{"formula": "tetragonal NiLaO3", "sg": "P4/mbm, #127", "xc": "r2SCAN+U", "local magnetic moment on Ni [Bohr magnetons]": 1.18}
{"formula": "orthorhombic Fe5MnTi6", "sg": "Cmmm, #65", "xc": "r2SCAN", "R(450 nm) [%]": 62, "R(550 nm) [%]": 60, "R(633 nm) [%]": 60, "R(650 nm) [%]": 59}
{"formula": "monoclinic Nb2CuBa3O9", "sg": "C2/m, #12", "xc": "r2SCAN", "volume [Å3/atom]": 13.7}
{"formula": "KTl3(SeO3)2", "sg": "P-3m1", "xc": "r2SCAN", "dNN(Se–O) [angstrom]": 1.70, "dNN(K–O) [angstrom]": 2.61, "dNN(Tl–O) [angstrom]": 2.89}
{"formula": "tetragonal PdAgCs2Br5", "sg": "P4/mmm, #123", "xc": "r2SCAN+rVV10", "average atomic basin volume of cesium from Bader analysis [Å3]": 38.2, "average atomic basin volume of silver from Bader analysis [Å3]": 19.2, "average atomic basin volume of palladium from Bader analysis [Å3]": 24.7, "average atomic basin volume of bromine from Bader analysis [Å3]": 35.1}
{"formula": "monoclinic Cr5PbSe8", "sg": "C2/m, #12", "xc": "r2SCAN", "worst-axis ρ0λ [×10⁻¹⁶ Ω m²]": 199, "transport spin polarization [%]": -3}
{"formula": "monoclinic Ga3V4Hf2C3", "sg": "C2/c, #15", "xc": "r2SCAN", "hafnium 5d density of states at the Fermi energy per eV per hafnium atom": 0.36, "vanadium 3d density of states at the Fermi energy per eV per vanadium atom": 1.00, "gallium 4s density of states at the Fermi energy per eV per gallium atom": 0.024, "gallium 4p density of states at the Fermi energy per eV per gallium atom": 0.11, "carbon 2p density of states at the Fermi energy per eV per carbon atom": 0.063}
{"formula": "triclinic AlAg2SbSe4", "sg": "P1, #1", "xc": "HSE06", "computed Eg (direct) [eV]": 1.72, "computed SOC-corrected band gap [eV]": 1.31, "computed minimum direct band gap with spin-orbit coupling [eV]": 1.61}